Computed values

Task: estimate the r²SCAN result for an O atom (bonded to 2 Ga and 1 Zn; 2.53 Å from the defect) at an O vacancy holding one H (charge -1; as H on metal; the missing O was bonded to 2 Ga and 1 Zn; nearest metals Zn at 1.8 Å, Ga at 1.8 Å, Ga at 2.4 Å, Ga at 3.0 Å and Ga at 3.2 Å) in gallium zinc oxide (amorphous, 2 Ga per 1 Zn) (remark: such values missed their lab check; a learned potential made the glass; it may ionize in a larger cell; metals trap two of the electrons).
Answer: ¹⁷O C_Q 5.30 MHz and EFG asymmetry parameter η 0.70

Task: estimate the r²SCAN with semicore states result for an O atom (bonded to 2 In and 2 Zn at 1.97 to 2.48 Å) in amorphous In-Ga-Zn oxide (In:Ga:Zn = 1:1:4) (defect-free, quenched sample 6) (remark: such values missed their lab check; a learned potential made the glass).
Answer: ¹⁷O C_Q 1.78 MHz

Task: estimate the r²SCAN result for an O atom (bonded to 4 In; 2.82 Å from the defect) at interstitial H (charge -1; as a hydroxyl; nearest metals In at 2.5 Å, In at 2.7 Å, In at 2.8 Å, In at 2.9 Å and In at 2.9 Å) in In₂O₃ in the amorphous state (remark: such values missed their lab check; a learned potential made the glass; it may ionize in a larger cell; metals trap two of the electrons, and in HSE06 such forms are almost never as stable as charge +1; includes a lasting rearrangement of the glass).
Answer: ¹⁷O C_Q -1.73 MHz and EFG asymmetry parameter η 0.57

Task: estimate the r²SCAN result for an O atom (bonded to 1 In and 2 Zn; 3.59 Å from the defect) at an O vacancy (charge +2; the missing O was bonded to 3 In and 1 Zn; nearest metals Zn at 2.1 Å, In at 2.4 Å, In at 2.5 Å, In at 3.0 Å and Zn at 3.7 Å) in indium zinc oxide (amorphous, 2 In per 1 Zn) (remark: such values missed their lab check; a learned potential made the glass; includes a lasting rearrangement of the glass).
Answer: ¹⁷O C_Q 4.74 MHz and EFG asymmetry parameter η 0.52

Q: What does r²SCAN with semicore states give for an O atom (bonded to 1 In and 2 Ga at 1.87 to 2.12 Å) in indium gallium oxide (amorphous, 1 In per 2 Ga) (defect-free, quenched sample 3) (remark: such values missed their lab check; a learned potential made the glass)?
A: The ¹⁷O C_Q is 6.03 MHz.

Q: What does LAK on r²SCAN geometries give for an O atom (of a hydroxyl; neighbours Ga at 1.90 Å (which has 4 O), In at 2.27 Å (6 O), In at 2.35 Å (6 O); H at 0.972 Å; 0.97 Å from the defect) at interstitial H (charge +1; as a hydroxyl; nearest metals Ga at 2.3 Å, In at 2.6 Å, Ga at 2.7 Å, In at 2.9 Å and In at 2.9 Å) in indium gallium oxide (amorphous, 1 In per 5 Ga) (remark: such values missed their lab check; a learned potential made the glass)?
A: The ¹⁷O C_Q is -6.83 MHz and the EFG asymmetry parameter η is 0.79.

Q: What does r²SCAN give for an O atom (bonded to 1 In and 2 Ga; 3.06 Å from the defect) at an O vacancy (charge 0; the missing O was bonded to 2 Ga and 1 Zn; nearest metals Ga at 1.5 Å, Zn at 1.8 Å, In at 2.5 Å, Ga at 3.0 Å and Zn at 3.2 Å) in a-In–Ga–Zn–O with cation ratio In:Ga:Zn = 2:3:1 (remark: such values missed their lab check; a learned potential made the glass)?
A: The ¹⁷O C_Q is 6.06 MHz and the EFG asymmetry parameter η is 0.47.

Q: What does LAK on r²SCAN geometries give for an O atom (bonded to 2 In and 1 Ga; to 2 In and 2 Ga without the defect; 3.34 Å from the defect) at an O vacancy (charge +2; the missing O was bonded to 3 In; nearest metals In at 2.0 Å, In at 2.3 Å, In at 2.4 Å, Ga at 3.1 Å and Ga at 3.4 Å) in a-In–Ga–Zn–O with cation ratio In:Ga:Zn = 3:2:1 (remark: such values missed their lab check; a learned potential made the glass)?
A: The ¹⁷O C_Q is 3.35 MHz.

Q: What does LAK on r²SCAN geometries give for an O atom (bonded to 2 In and 2 Zn; 2.41 Å from the defect) at interstitial H (charge -1; as a hydroxyl; nearest metals Zn at 2.4 Å, Zn at 2.7 Å, In at 2.7 Å, In at 2.9 Å and In at 2.9 Å) in a-In–Ga–Zn–O with cation ratio In:Ga:Zn = 3:1:1 (remark: such values missed their lab check; a learned potential made the glass; metals trap two of the electrons, and in HSE06 such forms are almost never as stable as charge +1; includes a lasting rearrangement of the glass)?
A: The ¹⁷O C_Q is 2.36 MHz.

Q: What does HSE06 on r²SCAN geometries give for an O atom (bonded to 4 Ga; 3.72 Å from the defect) at interstitial H (charge +1; as a hydroxyl; nearest metals Ga at 2.4 Å, Ga at 2.4 Å, Ga at 2.4 Å, In at 2.8 Å and In at 2.9 Å) in amorphous In-Ga oxide (In:Ga = 2:1) (remark: such values missed their lab check; a learned potential made the glass)?
A: The ¹⁷O C_Q is 1.71 MHz.

Q: What does LAK on r²SCAN geometries give for an O atom (bonded to 2 In and 1 Ga; 3.50 Å from the defect) at an O vacancy (charge +2; the missing O was bonded to 2 Ga and 1 Zn; nearest metals Zn at 2.0 Å, Ga at 2.3 Å, Ga at 2.6 Å, In at 3.0 Å and Ga at 3.7 Å) in a-In–Ga–Zn–O with cation ratio In:Ga:Zn = 1:4:1 (remark: such values missed their lab check; a learned potential made the glass; includes a lasting rearrangement of the glass)?
A: The ¹⁷O C_Q is 5.63 MHz.

Task: estimate the LAK on r²SCAN geometries result for an O atom (bonded to 2 In and 1 Ga; 3.49 Å from the defect) at an O vacancy with one H 3.5 Å away (charge -1; as H on metal; the missing O was bonded to 3 In and 1 Ga; the metals nearest to the vacant site are In at 1.6 Å, In at 1.8 Å, In at 2.2 Å, Zn at 3.5 Å and Ga at 3.6 Å) in amorphous InGaZnO4 (remark: such values missed their lab check; a learned potential made the glass; metals trap two of the electrons, and in HSE06 such forms are almost never as stable as charge +1).
Answer: ¹⁷O C_Q 4.74 MHz

Q: What does HSE06 on r²SCAN geometries give for an O atom (bonded to 1 In and 2 Ga; 3.32 Å from the defect) at an O vacancy (charge +2; the missing O was bonded to 2 In and 1 Ga; nearest metals In at 1.9 Å, In at 2.3 Å, Ga at 2.6 Å, Ga at 3.1 Å and In at 3.2 Å) in amorphous In-Ga oxide (In:Ga = 1:1) (remark: such values missed their lab check; a learned potential made the glass)?
A: The ¹⁷O C_Q is 6.12 MHz.

Task: estimate the LAK on r²SCAN geometries result for an O atom (bonded to 2 In and 1 Zn at 1.99 to 2.08 Å) in amorphous In-Ga-Zn oxide (In:Ga:Zn = 10:1:1) (defect-free, quenched sample 5) (remark: such values missed their lab check; a learned potential made the glass).
Answer: ¹⁷O C_Q 4.37 MHz

Task: estimate the r²SCAN result for an O atom (bonded to 1 In and 3 Zn; to 2 In and 2 Zn without the defect; 1.88 Å from the defect) at an O vacancy holding one H (charge +1; as H on metal; the missing O was bonded to 3 In and 2 Zn; nearest metals Zn at 1.9 Å, In at 2.1 Å, In at 2.5 Å, In at 2.7 Å and Zn at 2.7 Å) in amorphous In-Zn oxide (In:Zn = 1:2) (remark: such values missed their lab check; a learned potential made the glass).
Answer: ¹⁷O C_Q 2.79 MHz and EFG asymmetry parameter η 0.75

Task: estimate the LAK on r²SCAN geometries result for an O atom (bonded to 3 In and 1 Zn; 2.87 Å from the defect) at an O vacancy holding two H (charge +2; as one H on metal and a hydroxyl; the missing O was bonded to 3 In and 1 Zn; nearest metals Zn at 1.8 Å, In at 2.2 Å, In at 2.3 Å, In at 2.8 Å and In at 3.0 Å) in indium zinc oxide (amorphous, 1 In per 1 Zn) (remark: such values missed their lab check; a learned potential made the glass).
Answer: ¹⁷O C_Q -0.83 MHz